DFT results

crystal, space group, case, functional, remark, result
Au2GeP2, "Cmcm, No. 63", -, PBEsol, doubtful, electronic density of states near the Fermi level (within about 0.2 eV) 0.300 states/eV per atom
Zn4ScLiGe4, "P4mm, No. 99", -, optB88-vdW, -, electronic density of states near the Fermi level (within about 0.2 eV) 0.339 states/eV per atom
Ta2SnCGe2, "I-4m2, No. 119", -, RPBE, doubtful, electronic density of states near the Fermi level (within about 0.2 eV) 0.620 states/eV per atom
C15 Pt2Gd, -, -, LDA, -, electronic density of states near the Fermi level (within about 0.2 eV) 0.529 states/eV per atom; maximum atom-resolved spin moment 6.869 μB
SnBiAu2, "P-6m2, No. 187", -, LDA, -, electronic density of states near the Fermi level (within about 0.2 eV) 0.440 states/eV per atom
CuAu, "Pmmn, No. 59", -, PW91+SOC, -, electronic density of states near the Fermi level (within about 0.2 eV) 0.278 states/eV per atom; average vF 10.05 10⁵ m/s
RuNi3Sn4, R3, -, r2SCAN, -, electronic density of states near the Fermi level (within about 0.2 eV) 0.459 states/eV per atom
ζ′-SnAu5, -, -, PBE, -, electronic density of states near the Fermi level (within about 0.2 eV) 0.270 states/eV per atom
NbP2, I4/mmm, -, r2SCAN, -, electronic density of states near the Fermi level (within about 0.2 eV) 0.385 states/eV per atom; average vF 8.656 10⁵ m/s; Hill shear modulus 106.5 GPa; E_Hill 264.1 GPa; single-crystal elastic constant C11 320.3 GPa; single-crystal elastic constant C12 87.45 GPa
Al2NiCo, "Pm, No. 6", biaxially strained by +1.6% in the (001) plane, PBEsol, -, electronic density of states near the Fermi level (within about 0.2 eV) 0.654 states/eV per atom; degree of spin polarisation around EF -15.00 %; maximum atom-resolved spin moment 0.493 μB; ΔE vs. the undeformed cell 5.878 meV atom⁻¹; average of the two in-plane principal stresses (tension taken as positive) 4.851 GPa
Re7W, "Pmmm, No. 47", +3% uniaxial strain parallel to [100], LDA, -, electronic density of states near the Fermi level (within about 0.2 eV) 0.831 states/eV per atom
WVSSe3, "P3m1, No. 156", -, LDA, -, electronic density of states near the Fermi level (within about 0.2 eV) 0.431 states/eV per atom; degree of spin polarisation around EF -11.60 %; maximum atom-resolved spin moment 0.494 μB